Calculations on ordered Ba0.5Ca0.5AgTeF in #99 with r2SCAN yield an electron effective mass of 0.27 m0.
With PET-OMAD-S (machine-learned potential), we obtain for MgZn3Zr4Bi4 in I4mm a K0 of 64 GPa.
Calculations on SiO2 in #5 with LDA yield a minimum optical phonon frequency ω_min at the Γ point (imaginary modes negative) of 42.57 cm⁻¹.
Calculations on ordered Ge0.5Sn0.5S1.5Te0.5 in #156 with rVV10 yield an atomic volume of 23.9 Å^3/atom.